DFT results

compound & symmetry & case & experiment & method & remark & result \\
\hline
Sc$_2$AlInN$_4$ & Pmmm, no. 47 & - & - & PBE & - & mean atomic volume 11.3 Å³ per atom \\
Ba$_2$SnTiO$_6$ & Amm2, no. 38 & neutral Ti-on-Ba antisite defect (Ti$_{\mathrm{Ba}}$), relative to the pure elements, supercell of 30 atoms & - & PBEsol & doubtful & formation energy E$_f$ 3.40 eV \\
CoNi$_2$Cu$_3$ & P3m1, no. 156 & - & - & TPSS & - & density of states N(E) averaged over approximately E$_F$ ± 0.4 eV 0.844 states/eV per atom; electron spin polarization in an energy window around E$_F$ -45.77 %; largest local spin magnetic moment μ$_{spin}$ 1.633 μ_B \\
Si$_4$Ge$_3$Sn & P3m1, no. 156 & As-for-Sn substitution (As$_{\mathrm{Sn}}$), 1 of 4 replaced & - & PBEsol & - & density of states N(E) averaged over approximately E$_F$ ± 0.4 eV 0.154 states/eV per atom \\
MgSn5O6 & Pmm2 & - & - & SevenNet-l3i5+D3(BJ) (machine-learned potential) & - & minimum optical phonon frequency ω$_{min}$ at the Γ point (imaginary modes negative) 48.83 1/cm \\
Mg$_2$Ge$_2$AsP$_3$ & C2, no. 5 & - & - & PBE & - & ρ$_{calc}$ 3.222 g/cm³; average nearest-neighbor distance 2.420 angstrom; lattice parameter along the a axis 12.32 angstrom; b-axis length 5.832 angstrom; c lattice constant 5.877 angstrom; lattice parameter β (conventional cell) 118.0 degrees \\
(110)-oriented half-Heusler LiZnP surface & - & 6.1 Å thick & bulk LiZnP (F-43m): band gap = 2.04 eV (direct) & PBE+D3(BJ) & - & calculated VBM–CBM gap 0.81 eV \\
Nb2WVO8 & Cmm2 & - & - & PET-OMat-S (machine-learned potential) & not the ground state; doubtful: it relaxed to a cell whose proportions differ from the given one's by over 8%; without LO-TO splitting & ω$_{max}$(Γ) 749 1/cm \\
Fe$_3$Co & Cmmm, no. 65 & - & - & WC & - & density of states N(E) averaged over approximately E$_F$ ± 0.2 eV 0.768 states/eV per atom; average Fermi velocity 3.464 10⁵ m/s; electron spin polarization in an energy window around E$_F$ -10.20 %; largest local spin magnetic moment μ$_{spin}$ 2.541 μ_B \\
KHgSb & P63/mmc & neutral Hg-on-Sb antisite, 24-atom cell, from the pure elements & - & PBEsol & doubtful & formation energy E$_f$ 0.58 eV \\
NiCuAl & I4mm & (110) surface, 8.2 Å film & - & PBEsol & - & density of states N(E) averaged over approximately E$_F$ ± 0.2 eV 0.474 states/eV per atom \\
(110)-oriented B2 FeRh surface & Pm-3m, no. 221 & 8.4 Å thick & - & RPBE & doubtful: it includes the strain energy of another functional's geometry & surface energy per unit area 1.79 J m-2 \\